Within r²SCAN, an O atom (bonded to 1 Ga and 2 Zn; 3.22 Å from the defect) at an O vacancy holding two H (charge 0; as two H on metals; the missing O was bonded to 2 In, 1 Ga and 1 Zn; nearest metals Ga at 2.1 Å, In at 2.2 Å, Zn at 2.3 Å, In at 2.5 Å and Zn at 3.2 Å) in InGaZnO4 in the amorphous state (remark: such values missed their lab check; a learned potential made the glass) is found to have a ¹⁷O C_Q of 4.93 MHz and an EFG asymmetry parameter η of 0.75.